Calculated properties

Crystal; Symmetry; Case; Functional; Remark; Result
Ti2V4W3; P-3m1; (11-20) surface plane, 8.7 Å thick layer; PBEsol; -; average DOS within approximately ±0.2 eV of the Fermi level 1.452 states/eV per atom
Ca2ScRh7P3; I-4m2; neutral rhodium vacancy defect (site 2 of 4), supercell of 26 atoms; vdW-DF2; -; average DOS within approximately ±0.4 eV of the Fermi level 0.602 states/eV per atom
α-TeO2; -; bromine on the oxygen site, 1-in-16 replacement; r²SCAN+D3(BJ); -; "net spin magnetization integrated over the cell 1 μ_B; largest single-site spin moment (m_max) 0.160 μ_B"
Zr6CuGa2; P31m; Ge substituting for Ga, 1 in 12; HSE06; doubtful: the cells may differ in a second way, such as a distortion that only some of them made, so their differences needn't come from the stated change; average DOS within approximately ±0.4 eV of the Fermi level 0.758 states/eV per atom
MnNiN2; I-42d; copper on the nickel site, 1-in-8 replacement; LDA; doubtful: it includes the strain energy of another functional's geometry; substitutional energy 0.72 eV
Fe2CoPd3; P4/mmm; -; vdW-DF-C09; -; "average DOS within approximately ±0.2 eV of the Fermi level 0.990 states/eV per atom; spin polarization near E_F -73.93 %; largest single-site spin moment (m_max) 2.933 μ_B"
TaNb5As3P3; Imm2; neutral phosphorus on the arsenic site (site 3 of 3), vs. pure elements, 48 atoms/cell; HSE06; doubtful: it includes the strain energy of another functional's geometry; formation energy -0.55 eV
stannite-type Cu2HgSiTe4; -; -; r²SCAN+D3(BJ)-ATM; -; "calculated largest eigenvalue gap in the neighborhood of the Fermi level 0.317 eV; calculated E_LUMO − E_HOMO 0.317 eV"